DFT results

- Y-substituted wurtzite Al0.67Sc0.33N (8.33% cation-site substitution), (0001) film at -1% biaxial strain, one quasi-random Al28Sc16Y4N48 cell, lowest unconstrained path found for polarization reversal in 48 formula units: LDA (remark: not checked against measurements) activation barrier for ferroelectric switching 70.0 meV per formula unit
- the aqueous equilibrium [Ge(OH)5]⁻ + H4SiO4 ⇌ [Ge(H3SiO4)(OH)4]⁻ + H2O, ligand, in any protonation state: silicate: PBE0-D3(BJ)/SMD//B3LYP-D4 with no outer waters (remark: not checked against measurements, and ωB97M-V/SMD's mean absolute error on binding constants is 8.1 log units) common logarithm of the reaction equilibrium constant at 25 °C 2.9
- cubic copper in Fm-3m, free-standing 3.1 nm thick (111) film, 15 atomic layers, with 9 F atoms/nm² adsorbed in an ordered layer on the top face, 300 K, current along [1-21]: r2SCAN (remark: not checked against measurements) width-normalised ballistic conductance for a chemical potential shift of -0.2 eV 38.6 G₀/nm, width-normalised ballistic conductance for a chemical potential shift of -0.1 eV 39.5 G₀/nm, width-normalised ballistic conductance for a chemical potential shift of +0.1 eV 38.4 G₀/nm, width-normalised ballistic conductance for a chemical potential shift of +0.2 eV 38.6 G₀/nm
- rhombohedral IGZO in R3m, point defect P_Zn, ordered model, charge +3, no free-carrier scattering, 1e20 defects/cm³, averaged over directions: PBEsol (partly with r2SCAN force constants) + T-matrix and Boltzmann transport (remark: the same calculation in r2SCAN missed its lab check on dopants that give free carriers; the defect's scattering is probably a little low; the real, disordered material conducts heat much less well) lattice thermal conductivity (LTC) at T = 200 K 24.6 W/mK, lattice thermal conductivity (LTC) at T = 400 K 12.2 W/mK, lattice thermal conductivity (LTC) at T = 600 K 8.21 W/mK
- molecular O2 trapped interstitially in an amorphous In/Ga/Zn oxide, In:Ga:Zn = 1:1:2, at a site beside a void where it rests at charge 0 as a triplet O2 molecule, with O bonded to no metal, and O bonded to no metal: HISS (remark: a learned potential made the glass; not checked against measurements, and a related check on crystals missed; one site in one model) effective U parameter (correlation energy) 0.58 eV
- the gas-phase reaction Ag(OEt) → Ag(OH) + C2H4: PBE0-D3(BJ)//ωB97M-V (remark: not checked against measurements) enthalpy of activation, ΔH‡, at T = 298 K for one step 184.5 kJ mol⁻¹
- reaction Rh(acac)(CO)2* + O* → Rh(CO)2* + CH3C(O)2CHC(CH3)O* on Rh(111), acac: acetylacetonate: r2SCAN+rVV10//rev-vdW-DF2 (remark: this method puts whole depositions too far uphill; the slab's lower magnetic state isn't used) energy change of the surface reaction, each species adsorbed on its own 1.11 eV
- an isolated pair of neutral Co and Zn atoms, lowest electronic state found, spin-unrestricted: scalar-relativistic r2SCAN number of unpaired electrons (nα − nβ) at r = 0.25 Å 3, number of unpaired electrons (nα − nβ) at r = 0.3 Å 1, number of unpaired electrons (nα − nβ) at r = 0.35 Å 1, number of unpaired electrons (nα − nβ) at r = 0.4 Å 1, number of unpaired electrons (nα − nβ) at r = 0.45 Å 1, number of unpaired electrons (nα − nβ) at r = 0.5 Å 1
- gaseous SnHBr2⁻, singlet, anion of: dibromohydridotin: ωB97X-D3(BJ) Hirshfeld atomic charge of Sn 0.00 e, Hirshfeld atomic charge of H -0.17 e, Hirshfeld atomic charge of each Br -0.41 e
- Yb-substituted wurtzite AlN (16.7% cation-site substitution), stress-free, one quasi-random Al40Yb8N48 cell, single domain: HSE06 (remark: not checked against measurements) 33 component of the piezoelectric stress tensor e 1.88 C m⁻², 31 component of the piezoelectric stress tensor e -0.72 C m⁻², 15 component of the piezoelectric stress tensor e -0.33 C m⁻², e31,f piezoelectric coefficient of a substrate-clamped film -1.52 C m⁻²
- surface of amorphous HfO2, initially clean, with HF adsorbed at an areal density of 15.1 nm⁻², removal of one surface atom as HfF4(g), 1.20 nm² cell: rev-vdW-DF2//r2SCAN+rVV10 (remark: not checked against measurements; a rebuilt layer, which a real surface needn't reach; an upper bound; one patch of a glass that a learned potential made) ΔE_removal at the most favorable site found, with any ligands drawn from the surface 2.51 eV
- α-aluminum(III) oxide in R-3c, point defect V_Al, charge +3, spin 2, about C1 symmetry, nucleus: O with 1 O at 1.49 Å and 2 Al at 2.08 to 2.15 Å, 2.67 Å from the atom with the most spin: DD-PBE0 on HSE06 geometries (remark: a lower, rearranged state exists; the state is in doubt; the ground state is unsure) ¹⁷O isotropic hyperfine coupling constant -4.87 MHz, electron–nuclear dipolar coupling constant T for ¹⁷O (A∥ = A_iso + 2T) 1.42 MHz, ¹⁷O quadrupolar coupling constant CQ -21.1 MHz, net spin within the atom's Voronoi cell 0.059 electrons
- N2H4(ads) → 2 NH2(ads) on Ir(111) with 13.6 preadsorbed F atoms per nm², slab cell with a surface area of 1.03 nm²: harmonic transition-state theory on r2SCAN+rVV10//rev-vdW-DF2 (remark: the same calculation in rev-vdW-DF2 missed its lab check on clean surfaces' barriers; any barrier to entering the layer is left out; no saddle, and the path may rise further) log10 of the reactive sticking coefficient at 300 °C, neglecting site blocking by the layer 0.0
- wurtzite GaN with Zn on 8.33% of the cation sites and Si on 8.33% of the cation sites, (0001) film at +2% biaxial strain, one quasi-random Ga40Zn4Si4N48 cell: r2SCAN+rVV10 mean in-plane Born effective charge of Ga (plane normal to c) 2.68 e, mean Z*33 of Ga (3 ∥ c) 2.79 e, mean in-plane Born effective charge of Zn (plane normal to c) 1.92 e, mean Z*33 of Zn (3 ∥ c) 2.03 e, mean in-plane Born effective charge of Si (plane normal to c) 3.17 e, mean Z*33 of Si (3 ∥ c) 3.27 e
- breaking of the silicon–oxygen bond of SiF3-OGe(OH)3, a cluster mimicking the oxide formed from SiGe, by the F⁻ ion in water, 3 further explicit waters, etchant at 1 mol/L, associative path: LC-ωPBE-D3(BJ)/SMD//B3LYP-D4 (remark: this method missed its lab check) Gibbs energy change ΔG for forming the prereaction complex from the separated reactants at 25 °C 18.3 kJ mol⁻¹, ΔG of the first intermediate (adduct) vs. separated reactants at 25 °C -34.3 kJ mol⁻¹, Gibbs energy at 25 °C of the second transition state, where the silicon–oxygen bond forms, referenced to infinitely separated reactants -11.8 kJ mol⁻¹, G_rel of intermediate 2 (adduct, 25 °C, reference: reactants at infinite separation) -21.9 kJ mol⁻¹, ΔG(separated reactants → TS3) at 25 °C with 3 H transfers in TS3 1.4 kJ mol⁻¹, relative Gibbs energy of intermediate 3 (adduct, 25 °C, separated reactants = 0) -5.3 kJ mol⁻¹
- MoCl4* + Al* → MoCl3* + AlCl* step on the (111) surface of Mo: r2SCAN+rVV10//rev-vdW-DF2 (remark: this method puts whole depositions too far uphill) energy change of the surface reaction, each species adsorbed on its own -1.81 eV